Calculated properties

According to PBEsol, harmonic, hexagonal BaGaSi (space group P-6m2) (at: A) has a lowest Γ-point optical phonon frequency (PBEsol, negative if imaginary) of 58 1/cm, a GGA-PBEsol frequency of the top Gamma-point phonon excluding the LO shift of 351 1/cm, a PBEsol-calculated frequency of the lowest-lying cell-doubling phonon (negative for an unstable mode) of 23 1/cm, a PBEsol minimum phonon frequency ω_min (negative if imaginary, otherwise set to 0) of 0 1/cm, a maximum phonon frequency (PBEsol) of 351 1/cm and an average phonon frequency (PBEsol) of 151 1/cm.